First-principles data

At the HSE06-D3(BJ)//r2SCAN+rVV10 level, H2 adsorbed on methylated amorphous SiO2 (a model of SiOCH), with 2.8 Si-CH3 and 1.4 OH per nm², carrying the product of O-H* + Mo(PhEt)2 → O-Mo(PhEt)(PhEt·H)* (A = 1.45 nm² per cell) (remark: not checked against measurements; one patch of a glass that a learned potential made; the precursor's own reaction is doubtful; the slab may have a lower form) shows a molecular adsorption energy (negative if bound) of -0.09 eV.
According to transition-state theory on rev-vdW-DF2//r2SCAN+rVV10, H2 adsorbed on a full inhibitor layer of 1,3-dimethylimidazol-2-ylidene (bound by IMe → C5H7N2* + ½ H2; 3.8 per nm²) on bare Ru(0001) surface (A = 1.57 nm² per cell) (remark: r2SCAN+rVV10 missed its lab check on layers' densities and losses) has a log10 of the rate constant of molecular desorption in s⁻¹ (150 °C) of 12.6, a log10 of the rate constant of molecular desorption in s⁻¹ (250 °C) of 12.6, a log10 of the rate constant of molecular desorption in s⁻¹ (350 °C) of 12.5 and a log10 of the rate constant of molecular desorption in s⁻¹ (450 °C) of 12.4.
At the optB88-vdW//r2SCAN+rVV10 level, the reaction HfCp(OMe)3 → Hf(C5H5)(OMe)2* + OMe* (HfCp(OMe)3 = (cyclopentadienyl)trimethoxohafnium) at a full inhibitor layer of butanethiol (bound by BuSH → C4H9S* + ½ H2; 6.1 per nm²) on bare W(110) surface (A = 1.48 nm² per cell) (remark: not checked against measurements; from a constrained structure, not a true saddle; the inhibitors move aside, over an unknown barrier) shows a transition-state energy (relative to the separated reactants) of 7.24 eV, an activation barrier (from the adsorbed state) of 7.83 eV and a shift of the transition-state energy by the inhibitor (inhibited less uninhibited surface, each at its best site) of 10.06 eV.
At the HSE06-D3(BJ)//r2SCAN+rVV10 level, the reaction Hf(NMe2)4 → HfC8H24N4(H)* (in which the surface's O-H bond parts, with what it took from the surface in brackets; Hf(NMe2)4 = tetrakis(dimethylamido)hafnium) at a full inhibitor layer of 1-octanethiol (bound by OctSH + OH* → C8H17S* + H2O; 4.2 per nm²), less one molecule per cell, on amorphous HfO₂ surface bearing 6.7 OH groups per nm² (A = 1.19 nm² per cell) (remark: not checked against measurements; from a constrained structure, not a true saddle; one patch of a glass that a learned potential made; the top may be a constrained point on the way into the layer) shows a transition-state energy (relative to the separated reactants) of -0.12 eV and an activation barrier (from the adsorbed state) of 0.64 eV.
According to r2SCAN+rVV10, the reaction C5H13O2Si* + H2 → C5H14O2Si + H* at a full inhibitor layer of trimethoxy(propyl)silane (bound by Si(nPr)(OMe)3 + H* → SiC5H13O2* + CH4O; 1.8 per nm²) on TiN(111), with a full layer of O in the places of the next N, and H on one O in three (1.62 nm² cell) (remark: this method missed its lab check on layers' densities and losses) has a reaction energy (from the separated reactants to the adsorbed products) of 1.19 eV, a reaction energy (from the separated reactants to the separated products) of 2.25 eV and a desorption energy of the gaseous product of 1.06 eV.
According to optB88-vdW//r2SCAN+rVV10, the reaction Ru(EtCp)(dmpd) → C14H19Ru* + H* (by C-H scission; Ru(EtCp)(dmpd) = (2,4-dimethylpentadienyl)(ethylcyclopentadienyl)ruthenium) at a full inhibitor layer of butanethiol (bound by BuSH → C4H9S* + ½ H2; 6.1 per nm²), less one molecule per cell, on bare Cu(111) surface (A = 1.48 nm² per cell) (remark: not checked against measurements; an unconfirmed saddle) has a transition-state energy (relative to the separated reactants) of 2.41 eV, an activation barrier (from the adsorbed state) of 3.25 eV and a shift of the transition-state energy by the inhibitor (inhibited less uninhibited surface, each at its best site) of 2.22 eV.